First-principles data

At the MACE-MPA-0 (machine-learned potential) level, neutral Vac_O in Ba2SrMgO (space group P4/mmm) (30-atom cell, from the pure elements) shows a formation energy of 5.49 eV. At the rVV10 level, Sc substituting for Zr (site 1 of 2) in HfZr2TiSe8 (space group P3m1) (1 in 8) shows a substitution energy of -0.07 eV. According to DFT-r2SCAN, the (110) surface of Ta4Ru3Al (space group P4/mmm) (10.6 Å film) has a work function of 4.49 eV. According to MS0, TaMo3Se7Cl (space group Cm) (far pair) (remark: doubtful: it includes the strain energy of another functional's geometry) has an interaction energy of the pair (negative for attraction) of -1.185 eV.